formula & space group & system & functional & remark & result \\
\hline
Ba1 Ge1 O6 Te1 & P312, trigonal & antisite tellurium on the germanium sublattice (Te(Ge)) & r2SCAN with HSE06 band edges & further charges may be stable & E_ZPL (hole capture, initial charge 0) 3.11 eV; Franck–Condon relaxation energy on hole trapping by the 0 charge state 1.33 eV; avg. phonon energy (h⁺ capture at q = 0) 55 meV; classical activation barrier to radiationless hole capture at a centre of charge 0 0.59 eV; vertical emission energy for radiative hole capture by the 0 state 1.77 eV; 300 K emission peak width (FWHM) for capture of a VBM hole by the 0 charge state 0.72 eV \\
alpha-BaZn₂As₂ & Pnma, orthorhombic & neutral zinc vacancy (V(Zn)), Wyckoff 4c, x = 0.1, y = 0.25, z = 0.05, zinc-rich & r²SCAN & - & formation energy before geometry optimization 1.56 eV; net magnetic moment change Δμ 0.0 μB \\
Na3AlS3 & P21/c & - & r²SCAN & - & energy above the convex hull 0.0 meV per atom; crystal binding energy relative to isolated atoms 3.64 eV/atom; density 2.05 g/cm^3 \\
Cr1 I3 Rb1 & C2/c, monoclinic & (110) slab, terminated by RbI over Rb & r2SCAN+U+rVV10 & - & computed surface band gap 1.04 eV \\